Within LAK + Boltzmann transport with a constant mean free path, Al$_3$Y$_5$C$_4$ (space group #127) (geometry optimized at the r²SCAN level) (remark: the same calculation in r2SCAN missed its lab check) is found to have an ordinary Hall coefficient R$_0$ at 295 K in a weak field parallel to a (negative for electron-like carriers) of -4.32 ×10⁻¹⁰ m³/C, a normal Hall coefficient at 295 K in a weak magnetic field parallel to c (negative for n-type conduction) of -14.6 ×10⁻¹⁰ m³/C and a low-field ordinary Hall constant at 295 K, averaged over field directions (positive if hole-like) of -7.75 ×10⁻¹⁰ m³/C.